Simulation summary

[LDA] InI (space group Cmcm): calculated energy band gap = 0.85 eV
[HSE06] PbTe3 (space group P4/mmm), on the lattice of SnTe3: calculated energy band gap = 0.00 eV